| Compound | System | Theory | Remark | Result |
|---|---|---|---|---|
| hydroxylated (0001)-oriented wurtzite ZnO surface with 5.6 × 10¹⁴ bridging OH/cm² | band of the Zn-O stretch of O bonded to Mo and Zn (2 modes per cell) at the reacting site after the step O-H* + MoO2Cl2 → O-MoO2Cl* + HCl, 1.1 nm² cell | r2SCAN+rVV10 | not checked against measurements; the slab has an unscreened polarization field; the product may have lower forms | integrated IR absorption intensity per cell, polarised along the surface normal 17 km/mol |
| bare Mo(110) | band of the umbrella of CH3 bonded to Al and Mo (one mode per cell) at the reacting site after the step AlMe3 → AlMe2* + Me*, 1.1 nm² cell | r2SCAN+rVV10 | not checked against measurements; the product may have lower forms | integrated IR absorption intensity per cell, polarised along the surface normal 0.0 km/mol |
| amorphous InGaZnO4 with 6.9 OH per nm² | band of the symmetric Al-C stretch of CH3 bonded to Al (mixed with the rock of CH3 bonded to Al; one mode per cell) at the reacting site after the step O-H* + AlMe3 → O-AlMe2* + CH4, 1.2 nm² cell | rev-vdW-DF2 | not checked against measurements; one small patch, and a learned potential made the glass; the product may have lower forms | integrated IR absorption intensity per cell, polarised along the surface normal 1.2 km/mol |
| (101)-oriented alpha-cristobalite SiO2 with 4.9 Q3 Si-OH surface sites per nm² | band of the rock of CH3 bonded to C (mixed with the rock of CH2 bonded to C and O; the highest in wavenumber of 3 such; one mode per cell) at the reacting site after the step O-H* + SiMe3(OEt) → O-SiMe2(OEt)* + CH4, 1.6 nm² cell | GGA-PBEsol | not checked against measurements; the product may have lower forms; rough, from few k-points | per-cell infrared absorption intensity summed over x and y in the surface plane 7.3 km/mol |
| clean W(110) surface | band of the C-H stretch of CH3 bonded to Si and W (the lower in wavenumber of 2 such; 2 modes per cell) at the reacting site after the step SiMe3(NMe2) → SiMe3* + NMe2*, 1.1 nm² cell | r2SCAN+rVV10 | not checked against measurements; the product may have lower forms | integrated IR absorption intensity per cell, polarised along the surface normal 0.4 km/mol |
| clean Si(001)-(2×1) surface | band of the wag of GeH2 bonded to Ge (mixed with the rock of GeH2 bonded to Ge; the lower in wavenumber of 2 such; one mode per cell) at the reacting site after the step Ge2H6(g) → Ge2H5* + H* (at the two atoms of one dimer (bare Ge and bare Ge)), 2.4 nm² cell | GGA-PBEsol | not checked against measurements; the product may have lower forms | integrated IR absorption intensity per cell, polarised along the surface normal 12 km/mol |
| hydroxylated hexagonal La2O3(0001), with 10.0 OH per nm² | band of the O-H stretch of OH bonded to three La (the higher in wavenumber of 2 such; 3 modes per cell) at the reacting site before the step O-H* + MoO2Cl2 → O-MoO2Cl* + HCl, 1.2 nm² cell | rev-vdW-DF2 | not checked against measurements; one of several forms of this termination | integrated IR absorption intensity per cell, polarised along the surface normal 20 km/mol |
| clean Ge(001)-2×1 | band of the Ge-H stretch of GeH bonded to three Ge (one mode per cell) at the reacting site after the step GeH4(g) → GeH3* + H* (at the two atoms of one dimer (bare Ge and bare Ge)), 2.6 nm² cell | r2SCAN+rVV10 | not checked against measurements; the product may have lower forms | integrated IR absorption intensity per cell, polarised along the surface normal 19 km/mol |
| clean Rh(111) surface | band of the C-H stretch of CH bonded to two C and Ru (5 modes per cell) at the reacting site after the step RuCp2 → Ru(C5H5)* + C5H5*, 1.0 nm² cell | GGA-PBEsol | not checked against measurements; the product may have lower forms | integrated IR absorption intensity per cell, polarised along the surface normal 1.2 km/mol |
| clean Ir(111) surface | band of the symmetric Co-C stretch of CH bonded to two C and Co (one mode per cell) at the reacting site after the step CoCp(CO)2 → Co(C5H5)(CO)* + CO*, 1.0 nm² cell | r2SCAN+rVV10 | not checked against measurements; the product may have lower forms | integrated IR absorption intensity per cell, polarised along the surface normal 1.1 km/mol |
| 4H-SiC(0001) with 1 ML of OH atop the surface Si atoms | band of the Si-O stretch of O bonded to Hf and Si (one mode per cell) at the reacting site after the step O-H* + Hf(NMe2)4 → O-Hf(NMe2)3* + HNMe2, 1.0 nm² cell | r2SCAN+rVV10 | not checked against measurements; an idealized termination; the product may have lower forms | integrated IR absorption intensity per cell, polarised along the surface normal 57 km/mol |
| Si0.5Ge0.5(100) decorated with OH on each dimer's Si atom and H on its Ge atom, zigzag along the row | band of the antisymmetric C-H stretch of CH3 bonded to Si (6 modes per cell) at the reacting site after the step O-H* + SiMe3(NMe2) → O-SiMe3* + HNMe2, 1.2 nm² cell | r2SCAN+rVV10 | not checked against measurements; one random arrangement of the alloy; the product may have lower forms | integrated IR absorption intensity per cell, polarised along the surface normal 11 km/mol |
| hydroxylated α-Al2O3(1-102) surface with 4.1 terminal and 4.1 bridging OH groups per nm² | band of the antisymmetric Si-C stretch of CH3 bonded to Si (mixed with the rock of CH3 bonded to Si; one mode per cell) at the reacting site after the step O-H* + SiMe3(NMe2) → O-SiMe3* + HNMe2, 1.2 nm² cell | r2SCAN+rVV10 | not checked against measurements; the product may have lower forms | integrated IR absorption intensity per cell, polarised along the surface normal 0.1 km/mol |
| clean Ru(0001) surface | band of the skeletal bend at C bonded to O and Ru (mixed with the skeletal bend at Ru bonded to C and 9 Ru; 4 modes per cell) at the reacting site after the step W(CO)5* → W(CO)4* + CO* (earlier: W(CO)6 dissociates at its bond to CO), 1.0 nm² cell | GGA-PBEsol | not checked against measurements; the product may have lower forms | integrated IR absorption intensity per cell, polarised along the surface normal 0.1 km/mol |
| OH-terminated monoclinic ZrO2(001) (7.5 bridging OH nm⁻²) | band of the bend of OH bonded to two Zr (mixed with the antisymmetric Zr-O stretch of OH bonded to two Zr; symmetric Zr-O stretch of OH bonded to two Zr; the 4th highest in wavenumber of 4 such; 5 modes per cell), 1.1 nm² cell | r2SCAN+rVV10 | not checked against measurements; less sure, as it couples to atoms that were held | integrated IR absorption intensity per cell, polarised along the surface normal 9.8 km/mol |
| OH-terminated monoclinic HfO2(001) (7.6 bridging OH nm⁻²) | band of the Hf-O stretch of OH bonded to three Hf (mixed with the symmetric Hf-O stretch of OH bonded to two Hf; the higher in wavenumber of 2 such; one mode per cell) at the reacting site before the step O-H* + O-HfCl3* → (O)2HfCl2* + HCl (earlier: HfCl4 binds at O-H and loses Cl as HCl; one surface proton had also moved), 1.1 nm² cell | r2SCAN+rVV10 | not checked against measurements; less sure, as it couples to atoms that were held | integrated IR absorption intensity per cell, polarised along the surface normal 1.0 km/mol |
| AlN(10-10), with one OH on each top Al and one H on each top N | band of the Al-O stretch of OH bonded to Al (mixed with the bend of OH bonded to Al; 3 modes per cell) at the reacting site before the step O-H* + SiMe3(NMe2) → O-SiMe3* + HNMe2, 0.9 nm² cell | rev-vdW-DF2 | not checked against measurements | integrated IR absorption intensity per cell, polarised along the surface normal 160 km/mol |
| β-Si3N4(0001) with 6.0 NH2 and 6.0 NH per nm² | band of the N-H stretch of NH bonded to two Si (one mode per cell) at the reacting site after the step N-H* + HfBr4 → N-HfBr3* + HBr, 1.5 nm² cell | GGA-PBEsol | not checked against measurements; the product may have lower forms | integrated IR absorption intensity per cell, polarised along the surface normal 1.5 km/mol |
| bare GaN(10-10) | band of the Ga-N stretch of N bonded to two C and Ga (mixed with the antisymmetric Ga-N stretch of N bonded to three Ga and Si; one mode per cell) at the reacting site after the step SiMe3(NMe2) → SiMe3* + NMe2*, 1.0 nm² cell | GGA-PBEsol | not checked against measurements; the product may have lower forms | integrated IR absorption intensity per cell, polarised along the surface normal 1.7 km/mol |